DFT results

r²SCAN+U gives CaCoTeO6 (space group Cc) a magnitude of ms(Co) with SOC of 0.91 μB and a net μ_spin (SOC) of 1.00 μB per formula unit.

DFT (r2SCAN) predicts that K2Hg2F7 (space group Cmmm) has a magnitude of ms(Hg) with SOC of 0.14 μB and a net μ_spin (SOC) of 0.87 μB per formula unit.

r²SCAN+U predicts that triclinic BiMnO(PO4) (space group P-1, No. 2) has a magnitude of ms(Mn) with SOC of 4.21 μB.

DFT (r2SCAN) predicts that cubic EuIrAgH6 (space group F-43m, No. 216) has a magnitude of ms(Eu) with SOC of 6.67 μB and a net μ_spin (SOC) of 6.98 μB per formula unit.